Simulation summary

- wurtzite AlN (P6₃mc, #186), complex of substitutional Sc on the Al site and interstitial N (Sc_{Al}–Nᵢ), charge 0, spin 1/2, about Cs symmetry, nucleus: N with 4 Al at 1.87 to 1.90 Å, 2.74 Å from the atom with the most spin, mean of 2 alike: PBEsol on HSE06 geometries isotropic hyperfine parameter A_iso of ¹⁴N 8.96 MHz, nitrogen-14 anisotropic hyperfine parameter (A∥ − a)/2 2.33 MHz, net unpaired spin inside the atomic Voronoi polyhedron 0.045 electrons